Simulation summary

Formula & Symmetry & System & Theory & Remark & Result \\
\hline
Cr$_{2}$As & #129 & -2% isotropic strain within the (001) plane & PET-OMat-S (machine-learned potential) & - & energy relative to the unstrained cell 9.553 meV/atom; mean in-plane stress, positive in tension -6.369 GPa \\
TiSiO4 & Pmma & - & PBE & doubtful & mean electron effective mass 1.37 m_e \\